Relaxed structures from a DFT study of SiHCl3 adsorbed on bare GaN(10-10)

They can include metastable forms and reference structures, such as a clean host or a free molecule. Learned potentials proposed many of the starting structures, and made any amorphous part.

A slab (Cl3Ga48HN48Si), relaxed in r2SCAN+rVV10 with the first 48 atoms held:
101
Lattice="10.8451 0 0 -4.9375 9.0948 0 0 0 30" pbc="T T F"
N 8.517 0.959 5
N 0.464 2.475 5
N 3.256 3.991 5
N 6.048 5.507 5
N -2.005 7.022 5
N 0.787 8.538 5
Ga 1.319 0.9 5.248
Ga 4.111 2.416 5.248
Ga 6.903 3.932 5.249
Ga -1.15 5.448 5.248
Ga 1.642 6.963 5.248
Ga 4.434 8.479 5.248
Ga 6.825 0.746 5.797
Ga -1.228 2.262 5.797
Ga 1.564 3.777 5.797
Ga 4.356 5.293 5.797
Ga -3.697 6.809 5.797
Ga -0.904 8.325 5.797
N 3.105 0.939 5.881
N 5.897 2.455 5.882
N -2.155 3.97 5.882
N 0.637 5.486 5.881
N 3.429 7.002 5.881
N -4.624 8.518 5.881
N 7.118 0.207 7.729
N -0.935 1.723 7.729
N 1.857 3.238 7.729
N 4.649 4.754 7.729
N -3.404 6.27 7.729
N -0.612 7.786 7.729
Ga -0.011 0.02 7.779
Ga 2.781 1.536 7.779
Ga 5.574 3.052 7.779
Ga -2.48 4.567 7.779
Ga 0.313 6.083 7.779
Ga 3.105 7.599 7.779
N 1.699 0.199 8.649
Ga 8.215 1.515 8.622
N 4.491 1.715 8.649
Ga 0.163 3.03 8.622
N 7.283 3.232 8.65
Ga 2.955 4.546 8.622
N -0.769 4.747 8.649
Ga 5.747 6.062 8.622
N 2.023 6.262 8.649
Ga -2.306 7.577 8.622
N 4.815 7.778 8.649
Ga 0.486 9.093 8.622
Ga 1.395 0.754 10.505
N 8.521 0.967 10.485
Ga 4.189 2.28 10.502
N 0.464 2.47 10.472
Ga 6.986 3.79 10.512
N 3.251 3.993 10.479
Ga -1.079 5.314 10.494
N 6.055 5.504 10.484
Ga 1.717 6.818 10.508
N -2.007 7.021 10.475
Ga 4.504 8.337 10.507
N 0.789 8.532 10.476
Ga 6.809 0.776 11.346
Ga 4.339 5.324 11.348
Ga -0.93 8.363 11.345
N 3.095 0.972 11.38
Ga -1.222 2.289 11.375
N 5.888 2.481 11.394
Ga 1.541 3.787 11.362
N -2.144 4.004 11.423
N 0.604 5.494 11.415
Ga -3.713 6.851 11.36
N 3.406 7.022 11.403
N 6.196 8.543 11.387
N 7.131 0.172 13.246
N -0.919 1.727 13.248
N 1.85 3.232 13.218
N 4.664 4.728 13.248
N -3.375 6.24 13.243
N -0.596 7.748 13.208
Ga 2.789 1.511 13.31
Ga 5.585 3.014 13.325
Ga 8.341 4.52 13.292
Ga 0.363 6.078 13.275
Ga 3.12 7.559 13.339
Ga -4.934 9.089 13.318
Ga 5.336 0.133 13.862
Ga 8.147 1.641 13.879
Ga 2.878 4.669 13.882
Ga 5.679 6.205 13.875
Ga -2.368 7.714 13.958
N 1.697 0.203 14.059
N 4.486 1.709 14.107
N 7.285 3.219 14.112
N 2.013 6.248 14.146
N 4.816 7.775 14.115
Ga 0.199 2.988 14.16
N -0.776 4.751 14.287
Si -0.881 5.117 15.967
Cl 0.657 2.511 16.243
Cl -1.742 7.096 16.21
H 0.377 5.342 16.674
Cl 8.604 4.062 17.043

A slab (Cl3Ga48HN48Si), relaxed in r2SCAN+rVV10 with the first 48 atoms held:
101
Lattice="10.8451 0 0 -4.9375 9.0948 0 0 0 30" pbc="T T F"
N 8.517 0.959 5
N 0.464 2.475 5
N 3.256 3.991 5
N 6.048 5.507 5
N -2.005 7.022 5
N 0.787 8.538 5
Ga 1.319 0.9 5.248
Ga 4.111 2.416 5.248
Ga 6.903 3.932 5.249
Ga -1.15 5.448 5.248
Ga 1.642 6.963 5.248
Ga 4.434 8.479 5.248
Ga 6.825 0.746 5.797
Ga -1.228 2.262 5.797
Ga 1.564 3.777 5.797
Ga 4.356 5.293 5.797
Ga -3.697 6.809 5.797
Ga -0.904 8.325 5.797
N 3.105 0.939 5.881
N 5.897 2.455 5.882
N -2.155 3.97 5.882
N 0.637 5.486 5.881
N 3.429 7.002 5.881
N -4.624 8.518 5.881
N 7.118 0.207 7.729
N -0.935 1.723 7.729
N 1.857 3.238 7.729
N 4.649 4.754 7.729
N -3.404 6.27 7.729
N -0.612 7.786 7.729
Ga -0.011 0.02 7.779
Ga 2.781 1.536 7.779
Ga 5.574 3.052 7.779
Ga -2.48 4.567 7.779
Ga 0.313 6.083 7.779
Ga 3.105 7.599 7.779
N 1.699 0.199 8.649
Ga 8.215 1.515 8.622
N 4.491 1.715 8.649
Ga 0.163 3.03 8.622
N 7.283 3.232 8.65
Ga 2.955 4.546 8.622
N -0.769 4.747 8.649
Ga 5.747 6.062 8.622
N 2.023 6.262 8.649
Ga -2.306 7.577 8.622
N 4.815 7.778 8.649
Ga 0.486 9.093 8.622
Ga 1.388 0.758 10.507
N 8.519 0.953 10.476
Ga 4.187 2.271 10.505
N 0.468 2.483 10.485
Ga 6.981 3.796 10.502
N 3.256 3.986 10.472
Ga -1.067 5.306 10.511
N 6.043 5.51 10.479
Ga 1.713 6.83 10.494
N -1.998 7.02 10.484
Ga 4.509 8.334 10.507
N 0.785 8.537 10.475
Ga 6.8 0.784 11.345
Ga -1.244 2.292 11.346
Ga -3.714 6.84 11.348
N 3.081 0.964 11.387
N 5.887 2.488 11.381
Ga 1.57 3.806 11.375
N -2.165 3.998 11.394
Ga 4.333 5.303 11.362
N 0.648 5.521 11.423
N 3.397 7.01 11.415
Ga -0.92 8.367 11.36
N 6.198 8.538 11.404
N 7.133 0.17 13.207
N 9.923 1.688 13.245
N 1.873 3.243 13.247
N 4.642 4.748 13.22
N -3.389 6.244 13.248
N -0.582 7.757 13.244
Ga 2.796 1.511 13.318
Ga 5.581 3.027 13.31
Ga 8.378 4.531 13.325
Ga 0.288 6.037 13.292
Ga 3.155 7.595 13.274
Ga 5.912 9.075 13.339
Ga 8.129 1.65 13.861
Ga 0.094 3.157 13.879
Ga 5.67 6.186 13.882
Ga -2.374 7.721 13.875
Ga 5.363 0.136 13.959
N 1.7 0.197 14.115
N 4.489 1.719 14.06
N 7.279 3.226 14.106
N -0.767 4.734 14.112
N 4.804 7.764 14.146
Ga 2.99 4.503 14.161
N 2.016 6.267 14.286
Si 1.913 6.636 15.966
Cl 3.437 4.023 16.246
Cl 1.06 8.618 16.207
H 3.169 6.851 16.675
Cl 0.543 5.591 17.039

A slab (Cl3Ga48HN48Si), relaxed in r2SCAN+rVV10 with the first 48 atoms held:
101
Lattice="10.8451 0 0 -4.9375 9.0948 0 0 0 30" pbc="T T F"
N 8.517 0.959 5
N 0.464 2.475 5
N 3.256 3.991 5
N 6.048 5.507 5
N -2.005 7.022 5
N 0.787 8.538 5
Ga 1.319 0.9 5.248
Ga 4.111 2.416 5.248
Ga 6.903 3.932 5.249
Ga -1.15 5.448 5.248
Ga 1.642 6.963 5.248
Ga 4.434 8.479 5.248
Ga 6.825 0.746 5.797
Ga -1.228 2.262 5.797
Ga 1.564 3.777 5.797
Ga 4.356 5.293 5.797
Ga -3.697 6.809 5.797
Ga -0.904 8.325 5.797
N 3.105 0.939 5.881
N 5.897 2.455 5.882
N -2.155 3.97 5.882
N 0.637 5.486 5.881
N 3.429 7.002 5.881
N -4.624 8.518 5.881
N 7.118 0.207 7.729
N -0.935 1.723 7.729
N 1.857 3.238 7.729
N 4.649 4.754 7.729
N -3.404 6.27 7.729
N -0.612 7.786 7.729
Ga -0.011 0.02 7.779
Ga 2.781 1.536 7.779
Ga 5.574 3.052 7.779
Ga -2.48 4.567 7.779
Ga 0.313 6.083 7.779
Ga 3.105 7.599 7.779
N 1.699 0.199 8.649
Ga 8.215 1.515 8.622
N 4.491 1.715 8.649
Ga 0.163 3.03 8.622
N 7.283 3.232 8.65
Ga 2.955 4.546 8.622
N -0.769 4.747 8.649
Ga 5.747 6.062 8.622
N 2.023 6.262 8.649
Ga -2.306 7.577 8.622
N 4.815 7.778 8.649
Ga 0.486 9.093 8.622
Ga 1.392 0.768 10.494
N 8.521 0.954 10.477
Ga 4.185 2.268 10.511
N 0.466 2.477 10.476
Ga 6.974 3.792 10.503
N 3.255 3.983 10.484
Ga -1.069 5.304 10.506
N 6.048 5.512 10.479
Ga 1.724 6.827 10.507
N -2.001 7.02 10.472
Ga 4.516 8.338 10.508
N 0.778 8.538 10.486
Ga 6.808 0.776 11.347
Ga -1.246 2.303 11.347
Ga 4.34 5.324 11.348
N 3.071 0.948 11.424
N 5.88 2.477 11.395
Ga 1.538 3.813 11.359
N 8.668 3.997 11.381
N 0.629 5.52 11.388
Ga -3.693 6.834 11.361
N 3.424 7.032 11.404
Ga -0.931 8.335 11.376
N -4.614 8.549 11.416
N 7.139 0.176 13.247
N -0.912 1.689 13.211
N 1.866 3.198 13.243
N 4.663 4.727 13.248
N -3.396 6.272 13.216
Ga 2.834 1.53 13.292
Ga 5.597 3.021 13.326
Ga -2.463 4.547 13.31
Ga 0.326 6.057 13.319
Ga 3.13 7.564 13.34
N -0.625 7.774 13.25
Ga 5.873 9.069 13.276
Ga 5.354 0.125 13.88
Ga 8.149 1.66 13.863
Ga 2.871 4.681 13.875
Ga 5.684 6.192 13.882
Ga 0.083 3.156 13.96
N 4.5 1.707 14.114
N 7.291 3.232 14.107
N -0.771 4.751 14.06
N 2.025 6.26 14.116
N 4.833 7.778 14.146
Ga -2.292 7.522 14.159
N 1.7 0.206 14.287
Si 1.448 0.492 15.966
Cl 0.283 2.306 16.213
Cl -2.167 6.866 16.242
H -4.375 8.661 16.665
Cl 3.077 1.033 17.05

A slab (Cl3Ga48HN48Si), relaxed in r2SCAN+rVV10 with the first 48 atoms held:
101
Lattice="10.8451 0 0 -4.9375 9.0948 0 0 0 30" pbc="T T F"
N 8.517 0.959 5
N 0.464 2.475 5
N 3.256 3.991 5
N 6.048 5.507 5
N -2.005 7.022 5
N 0.787 8.538 5
Ga 1.319 0.9 5.248
Ga 4.111 2.416 5.248
Ga 6.903 3.932 5.249
Ga -1.15 5.448 5.248
Ga 1.642 6.963 5.248
Ga 4.434 8.479 5.248
Ga 6.825 0.746 5.797
Ga -1.228 2.262 5.797
Ga 1.564 3.777 5.797
Ga 4.356 5.293 5.797
Ga -3.697 6.809 5.797
Ga -0.904 8.325 5.797
N 3.105 0.939 5.881
N 5.897 2.455 5.882
N -2.155 3.97 5.882
N 0.637 5.486 5.881
N 3.429 7.002 5.881
N -4.624 8.518 5.881
N 7.118 0.207 7.729
N -0.935 1.723 7.729
N 1.857 3.238 7.729
N 4.649 4.754 7.729
N -3.404 6.27 7.729
N -0.612 7.786 7.729
Ga -0.011 0.02 7.779
Ga 2.781 1.536 7.779
Ga 5.574 3.052 7.779
Ga -2.48 4.567 7.779
Ga 0.313 6.083 7.779
Ga 3.105 7.599 7.779
N 1.699 0.199 8.649
Ga 8.215 1.515 8.622
N 4.491 1.715 8.649
Ga 0.163 3.03 8.622
N 7.283 3.232 8.65
Ga 2.955 4.546 8.622
N -0.769 4.747 8.649
Ga 5.747 6.062 8.622
N 2.023 6.262 8.649
Ga -2.306 7.577 8.622
N 4.815 7.778 8.649
Ga 0.486 9.093 8.622
Ga 1.399 0.757 10.505
N 8.517 0.965 10.479
Ga 4.192 2.28 10.507
N 0.468 2.472 10.472
Ga 6.984 3.791 10.508
N 3.247 3.991 10.486
Ga -1.076 5.316 10.494
N 6.052 5.502 10.477
Ga 1.716 6.816 10.511
N -2.003 7.024 10.475
Ga 4.506 8.339 10.502
N 0.786 8.531 10.484
Ga 6.809 0.777 11.348
Ga 4.339 5.323 11.346
Ga -3.715 6.851 11.346
N 3.098 0.973 11.387
Ga -1.224 2.286 11.361
N 5.893 2.484 11.404
Ga 1.538 3.788 11.376
N -2.145 4.002 11.415
N 0.602 5.495 11.423
N 3.411 7.025 11.394
Ga -0.931 8.361 11.359
N 6.199 8.545 11.38
N 7.132 0.18 13.248
N -0.926 1.725 13.218
N 1.844 3.227 13.248
N 4.671 4.724 13.246
N -3.381 6.237 13.209
N -0.603 7.746 13.243
Ga 0.006 0 13.309
Ga 2.795 1.51 13.318
Ga 5.598 3.017 13.34
Ga 8.342 4.522 13.274
Ga 0.365 6.078 13.292
Ga 3.129 7.568 13.326
Ga 5.34 0.133 13.875
Ga 8.153 1.645 13.881
Ga 2.886 4.672 13.88
Ga 5.681 6.208 13.862
Ga -2.387 7.704 13.958
N 1.698 0.204 14.059
N 4.494 1.713 14.115
N 7.302 3.232 14.146
N 2.032 6.254 14.112
N 4.822 7.779 14.107
Ga 0.178 2.976 14.16
N -0.769 4.754 14.286
Si -1.02 5.041 15.966
Cl 0.325 2.329 16.244
Cl -2.206 6.844 16.21
H -1.896 4.107 16.669
Cl 0.607 5.602 17.043

A slab (Cl3Ga48HN48Si), relaxed in r2SCAN+rVV10 with the first 48 atoms held:
101
Lattice="10.8451 0 0 -4.9375 9.0948 0 0 0 30" pbc="T T F"
N 8.517 0.959 5
N 0.464 2.475 5
N 3.256 3.991 5
N 6.048 5.507 5
N -2.005 7.022 5
N 0.787 8.538 5
Ga 1.319 0.9 5.248
Ga 4.111 2.416 5.248
Ga 6.903 3.932 5.249
Ga -1.15 5.448 5.248
Ga 1.642 6.963 5.248
Ga 4.434 8.479 5.248
Ga 6.825 0.746 5.797
Ga -1.228 2.262 5.797
Ga 1.564 3.777 5.797
Ga 4.356 5.293 5.797
Ga -3.697 6.809 5.797
Ga -0.904 8.325 5.797
N 3.105 0.939 5.881
N 5.897 2.455 5.882
N -2.155 3.97 5.882
N 0.637 5.486 5.881
N 3.429 7.002 5.881
N -4.624 8.518 5.881
N 7.118 0.207 7.729
N -0.935 1.723 7.729
N 1.857 3.238 7.729
N 4.649 4.754 7.729
N -3.404 6.27 7.729
N -0.612 7.786 7.729
Ga -0.011 0.02 7.779
Ga 2.781 1.536 7.779
Ga 5.574 3.052 7.779
Ga -2.48 4.567 7.779
Ga 0.313 6.083 7.779
Ga 3.105 7.599 7.779
N 1.699 0.199 8.649
Ga 8.215 1.515 8.622
N 4.491 1.715 8.649
Ga 0.163 3.03 8.622
N 7.283 3.232 8.65
Ga 2.955 4.546 8.622
N -0.769 4.747 8.649
Ga 5.747 6.062 8.622
N 2.023 6.262 8.649
Ga -2.306 7.577 8.622
N 4.815 7.778 8.649
Ga 0.486 9.093 8.622
Ga 1.399 0.755 10.508
N 8.517 0.955 10.478
Ga 4.189 2.274 10.509
N 0.467 2.473 10.478
Ga 6.977 3.792 10.506
N 3.26 3.991 10.481
Ga -1.072 5.309 10.505
N 6.051 5.507 10.482
Ga 1.719 6.821 10.509
N -2.007 7.02 10.482
Ga 4.512 8.334 10.508
N 0.784 8.535 10.48
Ga 6.804 0.779 11.342
Ga -1.245 2.293 11.338
Ga 1.549 3.813 11.342
N 3.093 0.966 11.399
N 5.884 2.483 11.405
N -2.169 3.996 11.393
Ga 4.344 5.329 11.354
N 0.62 5.513 11.405
Ga -3.715 6.843 11.363
N 3.413 7.027 11.399
Ga -0.927 8.355 11.354
N -4.638 8.544 11.396
N 7.127 0.182 13.238
N -0.922 1.699 13.232
N 1.873 3.217 13.238
N 4.666 4.736 13.248
N -0.606 7.762 13.248
Ga 2.794 1.503 13.329
Ga 5.588 3.027 13.338
Ga -2.464 4.539 13.305
Ga 0.325 6.058 13.338
N -3.392 6.248 13.253
Ga 3.125 7.571 13.329
Ga -4.931 9.082 13.325
Ga 5.341 0.145 13.867
Ga 8.138 1.656 13.856
Ga 0.086 3.172 13.856
Ga 2.877 4.695 13.867
Ga 5.672 6.206 13.926
Ga -2.386 7.719 13.926
N 1.691 0.212 14.129
N 4.489 1.72 14.135
N 7.291 3.234 14.135
N -0.776 4.743 14.136
N 2.02 6.268 14.135
N 4.809 7.792 14.129
H -2.261 4.164 16.321
Cl 5.989 5.48 16.584
Cl -1.949 7.057 16.584
Si -2.861 5.271 17.055
Cl -2.738 5.045 19.063

A slab (Cl3Ga48HN48Si), relaxed in r2SCAN+rVV10 with the first 48 atoms held:
101
Lattice="10.8451 0 0 -4.9375 9.0948 0 0 0 30" pbc="T T F"
N 8.517 0.959 5
N 0.464 2.475 5
N 3.256 3.991 5
N 6.048 5.507 5
N -2.005 7.022 5
N 0.787 8.538 5
Ga 1.319 0.9 5.248
Ga 4.111 2.416 5.248
Ga 6.903 3.932 5.249
Ga -1.15 5.448 5.248
Ga 1.642 6.963 5.248
Ga 4.434 8.479 5.248
Ga 6.825 0.746 5.797
Ga -1.228 2.262 5.797
Ga 1.564 3.777 5.797
Ga 4.356 5.293 5.797
Ga -3.697 6.809 5.797
Ga -0.904 8.325 5.797
N 3.105 0.939 5.881
N 5.897 2.455 5.882
N -2.155 3.97 5.882
N 0.637 5.486 5.881
N 3.429 7.002 5.881
N -4.624 8.518 5.881
N 7.118 0.207 7.729
N -0.935 1.723 7.729
N 1.857 3.238 7.729
N 4.649 4.754 7.729
N -3.404 6.27 7.729
N -0.612 7.786 7.729
Ga -0.011 0.02 7.779
Ga 2.781 1.536 7.779
Ga 5.574 3.052 7.779
Ga -2.48 4.567 7.779
Ga 0.313 6.083 7.779
Ga 3.105 7.599 7.779
N 1.699 0.199 8.649
Ga 8.215 1.515 8.622
N 4.491 1.715 8.649
Ga 0.163 3.03 8.622
N 7.283 3.232 8.65
Ga 2.955 4.546 8.622
N -0.769 4.747 8.649
Ga 5.747 6.062 8.622
N 2.023 6.262 8.649
Ga -2.306 7.577 8.622
N 4.815 7.778 8.649
Ga 0.486 9.093 8.622
Ga 1.397 0.755 10.508
N 8.516 0.956 10.479
Ga 4.19 2.271 10.508
N 0.465 2.472 10.479
Ga 6.979 3.788 10.509
N 3.258 3.988 10.479
Ga -1.073 5.306 10.508
N 6.051 5.505 10.48
Ga 1.719 6.822 10.508
N -2.002 7.021 10.48
Ga 4.513 8.337 10.508
N 0.787 8.535 10.48
Ga 9.598 2.293 11.343
Ga 1.545 3.812 11.343
Ga 4.34 5.327 11.343
Ga 6.805 0.776 11.35
N 3.092 0.963 11.397
N 5.883 2.479 11.403
N 8.675 3.995 11.401
N 0.622 5.513 11.401
Ga -3.711 6.843 11.35
N 3.416 7.028 11.401
Ga -0.921 8.355 11.358
N -4.638 8.544 11.403
N 7.13 0.184 13.242
N -0.922 1.697 13.241
N 1.871 3.212 13.237
N 4.663 4.729 13.241
N -3.391 6.247 13.242
N -0.602 7.767 13.246
Ga 2.8 1.502 13.319
Ga 5.583 3.015 13.335
Ga 8.378 4.538 13.329
Ga 0.325 6.059 13.332
Ga 3.122 7.572 13.329
Ga -4.924 9.087 13.334
Ga 5.353 0.136 13.913
Ga 8.136 1.662 13.867
Ga 0.084 3.176 13.861
Ga 2.875 4.691 13.861
Ga 5.666 6.209 13.867
Ga -2.384 7.712 13.912
N 1.701 0.211 14.142
N 4.481 1.72 14.142
N 7.279 3.234 14.136
N -0.771 4.747 14.128
N 2.023 6.264 14.129
N 4.814 7.784 14.136
H 3.228 0.704 16.55
Cl -2.002 6.904 16.529
Cl 0.878 8.471 16.535
Si -1.077 8.631 17.16
Cl -1.102 8.664 19.18

A slab (Cl3Ga48HN48Si), relaxed in r2SCAN+rVV10 with the first 48 atoms held:
101
Lattice="10.8451 0 0 -4.9375 9.0948 0 0 0 30" pbc="T T F"
N 8.517 0.959 5
N 0.464 2.475 5
N 3.256 3.991 5
N 6.048 5.507 5
N -2.005 7.022 5
N 0.787 8.538 5
Ga 1.319 0.9 5.248
Ga 4.111 2.416 5.248
Ga 6.903 3.932 5.249
Ga -1.15 5.448 5.248
Ga 1.642 6.963 5.248
Ga 4.434 8.479 5.248
Ga 6.825 0.746 5.797
Ga -1.228 2.262 5.797
Ga 1.564 3.777 5.797
Ga 4.356 5.293 5.797
Ga -3.697 6.809 5.797
Ga -0.904 8.325 5.797
N 3.105 0.939 5.881
N 5.897 2.455 5.882
N -2.155 3.97 5.882
N 0.637 5.486 5.881
N 3.429 7.002 5.881
N -4.624 8.518 5.881
N 7.118 0.207 7.729
N -0.935 1.723 7.729
N 1.857 3.238 7.729
N 4.649 4.754 7.729
N -3.404 6.27 7.729
N -0.612 7.786 7.729
Ga -0.011 0.02 7.779
Ga 2.781 1.536 7.779
Ga 5.574 3.052 7.779
Ga -2.48 4.567 7.779
Ga 0.313 6.083 7.779
Ga 3.105 7.599 7.779
N 1.699 0.199 8.649
Ga 8.215 1.515 8.622
N 4.491 1.715 8.649
Ga 0.163 3.03 8.622
N 7.283 3.232 8.65
Ga 2.955 4.546 8.622
N -0.769 4.747 8.649
Ga 5.747 6.062 8.622
N 2.023 6.262 8.649
Ga -2.306 7.577 8.622
N 4.815 7.778 8.649
Ga 0.486 9.093 8.622
Ga 1.398 0.755 10.508
N 8.518 0.956 10.479
Ga 4.188 2.273 10.508
N 0.466 2.472 10.479
Ga 6.98 3.791 10.509
N 3.26 3.99 10.48
Ga -1.073 5.306 10.508
N 6.051 5.506 10.48
Ga 1.721 6.821 10.508
N -2.005 7.02 10.48
Ga 4.513 8.334 10.508
N 0.786 8.535 10.48
Ga 6.806 0.778 11.343
Ga -1.246 2.296 11.343
Ga 1.548 3.811 11.343
N 3.093 0.965 11.401
N 5.883 2.481 11.401
N -2.17 3.997 11.402
Ga 4.343 5.327 11.352
N 0.623 5.512 11.401
Ga -3.713 6.84 11.358
N 3.414 7.027 11.401
Ga -0.925 8.355 11.351
N -4.637 8.542 11.397
N 7.13 0.181 13.239
N -0.921 1.697 13.237
N 1.873 3.215 13.24
N 4.665 4.733 13.247
N -3.393 6.25 13.247
N -0.602 7.762 13.246
Ga 2.794 1.502 13.331
Ga 5.588 3.023 13.33
Ga -2.466 4.542 13.332
Ga 0.329 6.055 13.33
Ga 3.127 7.57 13.332
Ga -4.93 9.082 13.324
Ga 5.343 0.146 13.867
Ga 8.138 1.658 13.86
Ga 0.085 3.174 13.86
Ga 2.876 4.694 13.867
Ga 5.671 6.204 13.911
Ga -2.384 7.719 13.911
N 1.692 0.208 14.135
N 4.488 1.72 14.137
N 7.284 3.229 14.13
N -0.768 4.746 14.13
N 2.021 6.268 14.137
N 4.812 7.79 14.136
Cl 6.097 5.31 16.562
Cl -1.847 6.889 16.559
Cl -4.626 8.547 17.42
Si -3.67 6.785 17.491
H -3.435 6.356 18.872
